When a lattice O atom given an initial recoil energy in aluminum oxide (corundum structure, PKA coordinated by 4 Al, 190-atom supercell, T = 0 K, recoil direction about 3° from [0001] and 49° from the direction to a bonded neighbor, impact parameter 0.3 Å with the O atom 4.3 Å ahead, single trajectory at a PKA energy of 35.7 eV) is calculated with r²SCAN molecular dynamics, the PKA displacement at t = 28.11 fs is 3.48 Å, the PKA displacement at t = 41.17 fs is 3.92 Å, the PKA displacement at t = 63.27 fs is 4.32 Å, the PKA displacement at t = 94.27 fs is 4.02 Å, the PKA displacement at t = 141.71 fs is 3.60 Å and the PKA displacement at t = 209.09 fs is 3.71 Å.